tantalum dioxyfluoride (Ima2), Mo_{Ta}, 1 in 8 by r²SCAN (remark: doubtful) => net spin magnetisation per cell 1 μB
zircon-type ScVO4 (I41/amd), Ti substituting for V, 1 in 8 by GGA-PBEsol => net spin magnetisation per cell 0.930 μB, maximum spin magnetic moment on a single atom 0.109 μB
delafossite copper aluminum oxide (R3̄m), Ti_{Al}, 1 in 16 by N12 => net spin magnetisation per cell 0.999 μB, maximum spin magnetic moment on a single atom 0.787 μB
Mg₂AgGaS₄ (I4̄2m), Cl_{S}, 1 in 16 by HLE17 => net spin magnetisation per cell 0.994 μB, maximum spin magnetic moment on a single atom 0.358 μB
alpha-TeVO₄, In_{V}, 1 in 8 by r²SCAN => net spin magnetisation per cell 6 μB, maximum spin magnetic moment on a single atom 0.820 μB
stannite-type copper cobalt tin selenide, Pb_{Cu}, 1 in 8 by PBEsol+SOC (remark: doubtful) => net spin magnetisation per cell 0.003 μB, maximum spin magnetic moment on a single atom 1.923 μB, largest orbital moment magnitude on any atom 0.199 μB
Ga5P4Sb (R3m), Si substituting for P (site 2 of 4), 1 in 16 by HSE (remark: doubtful) => net spin magnetisation per cell 0.000 μB, maximum spin magnetic moment on a single atom 0.000 μB
3C-SiC (F-43m), Re substituting for Si, 1 in 27 by BLYP (remark: doubtful: the moment doesn't fit the electron count, so bands are partly filled on this k-mesh) => net spin magnetisation per cell 1.443 μB, maximum spin magnetic moment on a single atom 0.988 μB
Ge₄HfSnO₈ (P2/m), neutral Vac_{Ge} (site 2 of 2), 42-atom cell by r²SCAN => net spin magnetisation per cell 2 μB
MgCd₃Po₄ (I4̄2m), Ag_{Mg}, 1 in 4 by r²SCAN (remark: doubtful) => net spin magnetisation per cell 0.254 μB, maximum spin magnetic moment on a single atom 0.024 μB
Na₂TiGeO₅ (P4/nmm), Sb_{Ge}, 1 in 4 by BEEF-vdW => net spin magnetisation per cell 0.999 μB, maximum spin magnetic moment on a single atom 0.173 μB
CsSbCl6 (R-3), neutral Cl vacancy, 32-atom cell by rSCAN => net spin magnetisation per cell 1 μB, maximum spin magnetic moment on a single atom 0.201 μB